Computed values

| Crystal | Symmetry | Case | measured | Functional | Remark | Highest zone-center phonon [cm-1] |
|---|---|---|---|---|---|---|
| hcp Mg | P63/mmc | +1.5% biaxial strain in the (10-10) plane | unstrained Mg (hcp, P63/mmc): highest zone-centre phonon 7.23 THz, or 241 cm⁻¹ (290 K, Γ3+ mode, from force-constant fit to measured phonon data) | PBE+rVV10L | without LO-TO splitting | 242 |